Calculated properties

- C16H14N2OS2 in C2: r2SCAN+rVV10 mean Bader basin volume V_Bader of C 10.4 Å3, mean Bader basin volume V_Bader of H 6.3 Å3, mean Bader basin volume V_Bader of O 17.7 Å3, mean Bader basin volume V_Bader of N 21.8 Å3, mean Bader basin volume V_Bader of S 25.5 Å3
- TiTa3N4 in Pm-3m: r²SCAN mean Bader basin volume V_Bader of Ti 8.2 Å3, mean Bader basin volume V_Bader of Ta 10.8 Å3, mean Bader basin volume V_Bader of N 10.6 Å3
- Br6 Hg1 Pu1 Tl1 in P-31c, #163: r2SCAN+U mean Bader basin volume V_Bader of Tl 34.6 Å3, mean Bader basin volume V_Bader of Hg 21.4 Å3, mean Bader basin volume V_Bader of Pu 21.7 Å3, mean Bader basin volume V_Bader of Br 41.2 Å3
- Au6 Ca1 Sn4 Sr3 in R-3m, #166: r²SCAN mean Bader basin volume V_Bader of Sr 18.7 Å3, mean Bader basin volume V_Bader of Ca 12.4 Å3, mean Bader basin volume V_Bader of Au 28.6 Å3, mean Bader basin volume V_Bader of Sn 26.2 Å3
- Ti4Fe in I4/mmm: r²SCAN mean Bader basin volume V_Bader of Ti 14.8 Å3, mean Bader basin volume V_Bader of Fe 17.9 Å3
- Ca2 Ce1 O6 V1 in P2_1/c, #14: r2SCAN+U mean Bader basin volume V_Bader of Ca 11.8 Å3, mean Bader basin volume V_Bader of Ce 15.2 Å3, mean Bader basin volume V_Bader of V 6.9 Å3, mean Bader basin volume V_Bader of O 13.6 Å3
- Hg2 I6 In2 Pa1 in C2/m, #12: r2SCAN+rVV10 mean Bader basin volume V_Bader of Hg 42.2 Å3, mean Bader basin volume V_Bader of In 33.5 Å3, mean Bader basin volume V_Bader of Pa 22.5 Å3, mean Bader basin volume V_Bader of I 47.9 Å3
- Ga3 In1 Sn2 in Cmcm, #63: r²SCAN mean Bader basin volume V_Bader of In 25.6 Å3, mean Bader basin volume V_Bader of Ga 20.6 Å3, mean Bader basin volume V_Bader of Sn 27.8 Å3